Simulation summary

cadmium cyanamide in R3m
functional: r²SCAN
mass per unit volume: 4.02 g/cm^3
E_hull (compound itself excluded from the hull): 125 meV per atom
cohesive energy per atom: 4.46 eV per atom

Na3PO4 in Pnma
functional: r²SCAN
mass per unit volume: 2.69 g/cm^3
E_hull (compound itself excluded from the hull): 20 meV per atom
cohesive energy per atom: 4.60 eV per atom
experiment: Na3PO4 (P-421c): cohesive energy = 3550.7 kJ/mol (298 K)

Sn2InTlS4 in C2/m
functional: r2SCAN+rVV10
mass per unit volume: 5.84 g/cm^3
E_hull (compound itself excluded from the hull): 10 meV per atom
cohesive energy per atom: 3.64 eV per atom

MgZrCu2 in Fm-3m
functional: r²SCAN
mass per unit volume: 6.30 g/cm^3
E_hull (compound itself excluded from the hull): -32 meV per atom
cohesive energy per atom: 3.98 eV per atom
D(EF): 0.39 per eV per atom